DFT results

Within r2SCAN, strontium magnesium germanide (Sr₅Mg₂₄Ge₁₈) [Cmmm, orthorhombic] is found to have a density of 3.58 g/cm³, an energy above competing phases of 30 meV/atom, a cohesive energy of 2.96 eV/atom and a states at Fermi level of 0.20 per eV per atom. MgGa₂GeP₄ [I-4, tetragonal] was studied in r2SCAN, where its density equals 3.54 g/cm³, its energy above competing phases equals 36 meV/atom and its cohesive energy equals 3.53 eV/atom. lead lutetium sulfide (PbLu₂S₄) [Pnma, orthorhombic] was studied in r²SCAN+rVV10, where its density equals 7.01 g/cm³, its energy above competing phases equals -19 meV/atom and its cohesive energy equals 5.37 eV/atom. Measurements on PbLu2S4 (phase not stated) find a density of 6.964 g/cm³ (orthorhombic, X-ray density). Ca₂PbSnSi₂O₁₀ [P2₁, monoclinic] was studied in r2SCAN, where its density equals 4.83 g/cm³, its energy above competing phases equals 75 meV/atom and its cohesive energy equals 5.50 eV/atom. Nd2Ni8B2H [Cmm2] was studied in r2SCAN, where its density equals 8.41 g/cm³ and its states at Fermi level equals 0.434 per eV per atom. Within r²SCAN+rVV10, ZnSnClF3 [R3m] is found to have a density of 3.49 g/cm³ and a cohesive energy of 3.67 eV/atom. Hf3ZnC2 [P63/mmc] was studied in r2SCAN, where its density equals 11.38 g/cm³, its cohesive energy equals 6.69 eV/atom and its states at Fermi level equals 0.475 per eV per atom. Within r2SCAN, MnFe₃Al₄ intermetallic [Im-3m, cubic] (no spin) is found to have a density of 5.90 g/cm³, a cohesive energy of 3.95 eV/atom and a states at Fermi level of 1.34 per eV per atom. ScMgZrNb₂Al₅ [R-3m, rhombohedral] was studied in r2SCAN, where its density equals 4.48 g/cm³, its energy above competing phases equals 51 meV/atom, its cohesive energy equals 4.62 eV/atom and its states at Fermi level equals 0.47 per eV per atom. VP₂O₇ [P-1, triclinic] was studied in r²SCAN+U, where its density equals 2.69 g/cm³ and its energy above competing phases equals -9 meV/atom. Within r²SCAN+D4, HgSb2O6 [P-31m] is found to have a density of 7.58 g/cm³ and an energy above competing phases of -3 meV/atom. Within r2SCAN, V17S32 [R3m] is found to have a density of 3.56 g/cm³, an energy above competing phases of 33 meV/atom and a cohesive energy of 4.61 eV/atom. potassium thorium sulfide (KTh₂S₄) [P2₁/m, monoclinic] was studied in r2SCAN, where its density equals 4.60 g/cm³, its energy above competing phases equals 131 meV/atom, its cohesive energy equals 5.53 eV/atom and its states at Fermi level equals 0.63 per eV per atom. Within r²SCAN+rVV10, trigonal BaSi2 [P-3m1] is found to have a density of 4.25 g/cm³, an energy above competing phases of 12 meV/atom, a cohesive energy of 4.41 eV/atom and a states at Fermi level of 0.28 per eV per atom. In experiments on it, the density is 4.26 g/cm³ (high-pressure form, EuGe2 type). Within PBEsol, cerium boride (CeB₄) [P4/mbm, tetragonal] is found to have a density of 5.93 g/cm³, an energy above competing phases of -125 meV/atom and a states at Fermi level of 0.62 per eV per atom. Experimentally, it has a density of 5.74 g/cm³ (tetragonal, pycnometry). Na₄Sn₂Ge₃O₁₂ [R-3c, rhombohedral] was studied in r2SCAN, where its density equals 4.40 g/cm³, its energy above competing phases equals 16 meV/atom and its cohesive energy equals 4.59 eV/atom. RhCu12Ga3 [P4/mmm] was studied in r2SCAN, where its density equals 9.19 g/cm³, its energy above competing phases equals 60 meV/atom, its cohesive energy equals 3.88 eV/atom and its states at Fermi level equals 0.32 per eV per atom. Within r2SCAN, lithium barium ruthenium silicide (Li₂BaRuSi) [P4/nmm, tetragonal] is found to have a density of 3.74 g/cm³, an energy above competing phases of 50 meV/atom, a cohesive energy of 3.56 eV/atom and a states at Fermi level of 0.67 per eV per atom. SiO(SO₄) [P2₁2₁2₁, orthorhombic] was studied in r2SCAN, where its density equals 3.10 g/cm³, its energy above competing phases equals 76 meV/atom and its cohesive energy equals 5.00 eV/atom. Re3B [P6322] was studied in r2SCAN, where its density equals 18.38 g/cm³, its cohesive energy equals 7.05 eV/atom and its states at Fermi level equals 0.451 per eV per atom. As measured, Re3B (Cmcm) has a density of 19.66 g/cm³ (X-ray density). TlHo₂(AsO₄)₃ [Fddd, orthorhombic] was studied in r²SCAN+rVV10, where its density equals 6.85 g/cm³ and its energy above competing phases equals 20 meV/atom. barium manganese phosphide (BaMn₂P₂) [I4/mmm, tetragonal] was studied in r2SCAN, where its density equals 4.82 g/cm³, its energy above competing phases equals -229 meV/atom and its cohesive energy equals 4.11 eV/atom. Within PBEsol, NbIr₄Zn₃ intermetallic [C2/m, monoclinic] is found to have a density of 15.40 g/cm³, an energy above competing phases of 84 meV/atom and a states at Fermi level of 0.53 per eV per atom. Within r2SCAN, niobium oxide (Nb₂O₃) [P-1, triclinic] is found to have a density of 6.75 g/cm³, a cohesive energy of 6.73 eV/atom and a states at Fermi level of 0.216 per eV per atom.